Simulation summary

[r2SCAN on HSE06 geometries] diamond cubic Si, Pt_Si-Se_Si, charge 0, spin 1, about C3v symmetry, nucleus: Si with 4 Si at 2.35 to 2.36 Å, 6.0 Å from the atom with the most spin, mean of 3 alike (remark: the ground state is unsure; sensitive to the k-mesh): net unpaired spin inside the atomic Voronoi polyhedron = 0.014 electrons
[DD-PBE0 on HSE06 geometries] antiferrodistortive SrTiO3, Tc_Ti, charge 0, spin 3/2, about C1 symmetry, nucleus: Ti with 6 O at 1.88 to 2.05 Å, 3.9 Å from the atom with the most spin, mean of 3 alike (remark: some of the distortion may be the host's own): net unpaired spin inside the atomic Voronoi polyhedron = 0.023 electrons
[PBEsol on HSE06 geometries] ordered Hf0.5Zr0.5O2 (Pc, No. 7), Ga_Hf-La_Zr, polar orthorhombic phase, Hf and Zr in alternate (001) planes, charge -1, spin 1/2, about C1 symmetry, nucleus: La with 8 O at 2.32 to 2.78 Å, part of the defect, 4.43 Å from the atom with the most spin (remark: this charge is never the stable one): net unpaired spin inside the atomic Voronoi polyhedron = 0.019 electrons
[r2SCAN on HSE06 geometries] 4H-SiC (P63mc), Be on Si's site next to Ti on Si's site, 4H polytype, charge 0, spin 1, on the hexagonal site of Si and the quasi-cubic site of Si, about Cs symmetry, nucleus: C with 1 Be at 1.79 Å, 2 Si at 1.85 Å and 1 Ti at 2.01 Å, 3.03 Å from the atom with the most spin: net unpaired spin inside the atomic Voronoi polyhedron = 0.266 electrons
[HSE06] monoclinic ZrO2 (P21/c), Cl on O's site next to Sc on Zr's site, charge +1, spin 1/2, on the O site with 3 Zr at a mean 2.09 Å, about C1 symmetry, nucleus: Cl with 3 O at 2.40 to 2.73 Å, 1 Sc at 2.41 Å and 3 Zr at 2.54 to 3.09 Å, part of the defect, 2.4 Å from the atom with the most spin (remark: this charge is never the stable one): net unpaired spin inside the atomic Voronoi polyhedron = 0.119 electrons, s-orbital spin population in the atom's PAW sphere = 0.009 electrons, p-orbital spin population in the atom's PAW sphere = 0.092 electrons, N_d↑ − N_d↓ in the atom's PAW sphere = 0.004 electrons
[r2SCAN on HSE06 geometries] zircon-type ZrSiO4, P_Si, charge 0, spin 1/2, about Cs symmetry, nucleus: Zr with 8 O at 2.19 to 2.33 Å, with the most spin (remark: this charge is never the stable one): net unpaired spin inside the atomic Voronoi polyhedron = 0.594 electrons
[r2SCAN on HSE06 geometries] cubic C (Fd-3m, No. 227), Ag_C, charge -2, spin 1/2, about Cs symmetry, nucleus: C with 4 C at 1.52 to 1.55 Å, 2.32 Å from the atom with the most spin, mean of 2 alike: net unpaired spin inside the atomic Voronoi polyhedron = 0.029 electrons
[DD-PBE0 on HSE06 geometries] hexagonal La2O3, Si_La-Y_La, charge 0, spin 1/2, about Cs symmetry, nucleus: La with 7 O at 2.37 to 2.83 Å, 5.2 Å from the atom with the most spin (remark: this charge is never the stable one): net unpaired spin inside the atomic Voronoi polyhedron = 0.052 electrons
[DD-PBE0 on HSE06 geometries] monoclinic HfO2 (P21/c), C on O's site next to Zr on Hf's site, charge +1, spin 1/2, on the O site with 3 Hf at a mean 2.08 Å, about C1 symmetry, nucleus: Hf with 6 O at 2.07 to 2.25 Å and 1 C at 2.21 Å, 2.21 Å from the atom with the most spin: net unpaired spin inside the atomic Voronoi polyhedron = 0.016 electrons
[PBEsol on HSE06 geometries] beta-Ga2O3 (C2/m), Sn on Ga's site next to Zn on Ga's site, charge +1, spin 1/2, on the Ga site with 4 O at a mean 1.84 Å and the Ga site with 6 O at a mean 2.00 Å, about Cs symmetry, nucleus: Ga with 6 O at 1.88 to 2.10 Å, 4.36 Å from the atom with the most spin, mean of 2 alike: net unpaired spin inside the atomic Voronoi polyhedron = 0.000 electrons
[r2SCAN on HSE06 geometries] HfSiO4 (I41/amd), Mn on Hf's site, charge +2, spin 5/2, about Cs symmetry, nucleus: O with 1 Si at 1.66 Å, 1 Mn at 1.85 Å and 1 Hf at 2.21 Å, 1.85 Å from the atom with the most spin: net unpaired spin inside the atomic Voronoi polyhedron = -0.013 electrons
[DD-PBE0 on HSE06 geometries] cassiterite (SnO2), Mo_Sn, charge +1, spin 1/2, about D2h symmetry, nucleus: Mo with 6 O at 1.94 to 1.99 Å, part of the defect and with the most spin: net unpaired spin inside the atomic Voronoi polyhedron = 0.829 electrons